Computed values

With GGA-PBEsol, we obtain for a (10-10)-oriented hexagonal Pd2Si surface (thickness t = 22.2 Å) an E_vac − EF of 4.75 eV. In the lab, Pd2Si (P-62m) shows a work function of 5.1 eV.
Calculations on a (110)-oriented β-CoAl surface (thickness t = 7.9 Å) with GGA-PBE yield a calculated band gap of 0.00 eV. Experiment gives bulk CoAl (Pm-3m) a band gap of 0 eV (metallic, no gap).
Calculations on a 2D slab of monoclinic LiFeI4 (C2/m, monoclinic) (2-layer) with vdW-DF2 yield a magnetization M of 0.76 μ_B/atom.
Calculations on rhombohedral InAlAsSb (R3m, rhombohedral) with PBE+D3(BJ) (remark: doubtful: it includes the strain energy of another functional's geometry) yield a formation energy of -0.11 eV atom⁻¹.
With PBE+D3(BJ), we obtain for a 2D slab of ordered As2Te1.5Se1.5 (remark: doubtful) an E_vac − E_VBM of 4.42 eV.
Calculations on trigonal TiCr3Al2C2 (P3m1, trigonal) with r²SCAN yield a DOS near EF (about ±0.4 eV) of 0.634 states/eV per atom.
Calculations on orthorhombic PdNiGeSi (Pmm2, orthorhombic) with MACE-MPA-0 (machine-learned potential) yield a K0 of 119 GPa.
Calculations on c-BP with GGA-PBE yield an a of 4.546 angstrom, a density of 2.954 g/cm3, a mean nearest-neighbour (NN) spacing of 1.969 angstrom and a shortest interatomic distance of 1.969 angstrom. Measurements on it find a = 4.54 Å (cubic) and a density of 2.9 g/cm³ (cubic, 298 K).
With rVV10, we obtain for a (110)-oriented thortveitite-type In2Si2O7 surface (thickness t = 15.6 Å) an E_vac − E_VBM of 7.41 eV.
Calculations on hexagonal Hf3P2Se3 (P-62m, hexagonal) with GGA-PBE yield a density of 8.276 g/cm3, a mean nearest-neighbour (NN) spacing of 2.643 angstrom, an a of 7.392 angstrom, a c-axis lattice parameter of 3.537 angstrom and a Se–neighbour distance averaged over the 3 closest atoms of 2.603 angstrom.
With GGA-PBE, we obtain for neutral v_Ga in a sheet of GaSe (simulation box of 64 atoms) a thickness d from the bottommost to the topmost atom of 5.154 angstrom, an average outward displacement of the defect's nearest neighbors of -0.284 angstrom and a maximum atomic displacement in the host lattice of 1.313 angstrom.
Calculations on Si_Sb in GaSb-I (1 out of 16) with GGA-PBEsol (remark: doubtful) yield an energy of substitution of 0.59 eV.
Calculations on neutral Mo_V in hexagonal MoVS2Se2 (P-6m2, hexagonal) (simulation box of 24 atoms) with LDA (remark: doubtful) yield a DOS near EF (about ±0.4 eV) of 0.370 states/eV per atom.
With GGA-PBE, we obtain for a 2D slab of AlBP2 (remark: doubtful: it includes the strain energy of another functional's geometry) an enthalpy of mixing from the two-dimensional end members BP and AlP of the same structure type of 205.1 meV atom⁻¹.
Calculations on Au_Ba in cubic BaSnO3 (Pm-3m, cubic) (doped with 12.5% gold) with r²SCAN yield an a of 4.131 angstrom and a relative change in mean atomic volume of -0.319 %.
Calculations on rhombohedral LiAgBi2O6 (R3, rhombohedral) with r²SCAN yield a DOS near EF (about ±0.4 eV) of 0.407 states/eV per atom.
Calculations on the (001) surface of KVSe2 (C2/c) (5.2 Å film) with GGA-PBEsol yield a mean nearest-neighbour (NN) spacing of 2.531 angstrom, an extent of the slab's atomic coordinates along the surface normal of 3.383 angstrom and a shortest interatomic distance of 2.255 angstrom.
With r²SCAN, we obtain for a neutral Ge-on-C antisite (site 1 of 3) in Si6C5Ge (Pmm2) (48-atom cell) an average outward displacement of the defect's nearest neighbors of 0.296 angstrom and a maximum atomic displacement in the host lattice of 0.407 angstrom.
With PET-OMAD-S (machine-learned potential), we obtain for tetragonal Li4Cu3AgS4 (I-42m, tetragonal) a VRH shear modulus G of 30.65 GPa, an E_VRH of 80.17 GPa, a Γ-point frequency of the computational cell's topmost phonon branch of 443.8 cm⁻¹ and an energy relative to the composition-weighted average of LiCuS and LiAgS in their P42/mmc forms of 2.772 meV atom⁻¹.
With HSE, we obtain for the (11-20) surface of Al2NP (P3m1) (3.5 Å film) an electron affinity of 2.70 eV.
Calculations on a neutral Re vacancy in WReO6 (P4/mmm) (32-atom cell) with LDA yield an average outward displacement of the defect's nearest neighbors of 0.043 angstrom and a maximum atomic displacement in the host lattice of 0.181 angstrom.
With PBE0@PBE, we obtain for orthorhombic ordered Mg0.5Zn0.5S (Pmc2_1, orthorhombic) a calculated band gap of 4.46 eV.
With EAM (force field), we obtain for tetragonal Fe2PtNi (P4/mmm, tetragonal) a K0 of 173 GPa.
With GGA-PBE, we obtain for a (111) film of MnPt3 (about 9 Å thick, with Ta for the outermost Mn) (remark: doubtful) a DOS near EF (about ±0.2 eV) of 0.821 states/eV per atom.